Calculated properties

| formula | symmetry | method | result |
|---|---|---|---|
| Ba2CoZn4 | I4/mmm | r²SCAN | Ba-5d N(E<sub>F</sub>) per eV per Ba atom 0.72; Co-3d N(E<sub>F</sub>) per eV per Co atom 0.23; Zn-3d N(E<sub>F</sub>) per eV per Zn atom 0.004 |
| juangodoyite Na2Cu(CO3)2 | P21/c | r²SCAN+U | occupation n_3d per Cu atom 9.2; Cu 3d-band center vs. VBM (occupied states) -3.63 eV; occupation n_2p per C atom 1.4; C 2p-band center vs. VBM (occupied states) -6.44 eV; occupation n_2p per O atom 4.8; O 2p-band center vs. VBM (occupied states) -3.61 eV |